According to r2SCAN + harmonic transition-state theory, interstitial hydrogen diffusion in nickel monosilicide (Pnma) (direction of maximum diffusivity [010], in H2 at 1 bar, extrapolated from infinite dilution, quantum tunneling and compound phases not considered) (remark: not checked against measurements) has a log₁₀[Φ/(atoms m⁻¹ s⁻¹)] at 100 °C of 1.3, a log₁₀[Φ/(atoms m⁻¹ s⁻¹)] at 400 °C of 9.3 and a log₁₀[Φ/(atoms m⁻¹ s⁻¹)] at 800 °C of 13.1. According to PBEsol on HSE06 geometries, the nitrogen-vacancy pair (N_{O}–V_{O}) in β-gallium(III) oxide (C2/m) (charge +2, spin 1/2, on the O site with 4 Ga at a mean 2.01 Å and the O site with 3 Ga at a mean 1.87 Å, about C1 symmetry, nucleus: Ga with 3 O at 1.83 to 1.87 Å and 1 N at 1.90 Å, 1.9 Å from the atom with the most spin) (remark: the isotropic part lacks core polarization) has a Fermi contact term for ⁶⁹Ga of -107 MHz and a dipolar hyperfine coupling T(⁶⁹Ga) (A∥ = A_iso + 2T) of 2.63 MHz.